Computed values

[DFT-PBEsol] YAlF6 (Fm-3m), +3% biaxial strain in the (001) plane, other dimensions held: lowest optical phonon frequency at Γ (imaginary shown as negative) = 75.67 1/cm, mean electronic dielectric constant ε_∞ = 1.955, long-wavelength index of refraction (isotropic average) = 1.398, birefringence n_∥ − n_⊥ relative to the optic axis = -0.004
[DFT-PBEsol] Ge4SnSSe4 (R3m), uniaxial [1-100] strain of +2.25%, laterally clamped (remark: without LO-TO splitting): highest Γ-point phonon frequency = 227 1/cm
[PBEsol+DMFT] Ti3RhPt2 (P4/mmm): long-time d-shell moment in the paramagnet (maximum over sites) = 0.282 μB, largest instantaneous d-electron local moment = 1.626 μB, ratio of the quasiparticle effective mass to the band mass = 1.246
[DFT-PBEsol] Mo2TaSi3 (molybdenum tantalum silicide) (Amm2): ΔH_f = -0.24 eV atom⁻¹
[DD-PBE0+SOC] tin dibromide (SnBr2) (C2/m): calculated energy band gap = 2.65 eV [observed: SnBr2 (Pnma): band gap 3.4 eV]
[DFT-r2SCAN] intermetallic Ag2Cu3Al2 (C2/m), ε_[001] = -2%, uniaxial: maximum first-shell Al–neighbour separation r_max = 3.012 Å, average lateral strain = 0.966 %
[DFT-HSE06] intermetallic CuIr3 (Cmmm): average volume per atom = 13.6 Å3/atom
[DFT-r2SCAN] dihafnium silicide (Hf2Si) (I4/mcm): lowest optical phonon frequency at Γ (imaginary shown as negative) = 109.1 1/cm